In experiments on MnTe (NiAs type, P63/mmc), the ordered moment is 5 μB (for Mn). MnTe [Cmc2_1] was studied in HSEsol, where its largest spin moment on one atom equals 4.390 μB.
An isolated sheet of VSe2 (on the lattice of VS2) was studied in DFT-PBE, where its largest spin moment on one atom equals 0.791 μB.
Within PBE+U, Rb2MnI6O18 [R-3] is found to have a largest spin moment on one atom of 3.150 μB.
Within PBE+U, ZnNiF5 [P2_1/c] is found to have a largest spin moment on one atom of 2.300 μB.
Within DFT-PBE, Hf9Re3FeSb [P6_3/mmc] is found to have a largest spin moment on one atom of 1.010 μB.
When Cr2S3 (R-3) is measured, the ordered moment is 1.36 μB (β, for Cr, 4.2 K, Cr II site). Within DFT-r2SCAN, rhombohedral Cr2S3 (remark: not the ground state) is found to have a largest spin moment on one atom of 3.106 μB.
Within DFT-r2SCAN, Sr3MnIrO6 [R-3c] is found to have a largest spin moment on one atom of 4.320 μB.
Within DFT-PBEsol, Mn2STe [Pm] (+1.5% uniaxial strain along [100]) is found to have a largest spin moment on one atom of 3.522 μB, an energy relative to the unstrained cell of 0.759 meV/atom and a uniaxial stress, positive in tension of 0.694 GPa.